[LDA against the same mixture relaxed again] V₂Al₆ScBe₂CsO₁₈ (No. 166), compare: mixture: LDA decomposition energy (compound minus competing-phase mixture) = 45 meV per atom
[LDA against the same mixture relaxed again] Hf₃ScP₄ (No. 221), compare: mixture: LDA decomposition energy (compound minus competing-phase mixture) = 37 meV per atom
[LDA against the same mixture] Na₂SiP₂O₈ (No. 147), compare: mixture: LDA decomposition energy (compound minus competing-phase mixture) = -5 meV per atom
[LDA against the same mixture relaxed again] K₂B₃C₁₃ (No. 191), compare: mixture: LDA decomposition energy (compound minus competing-phase mixture) = 52 meV per atom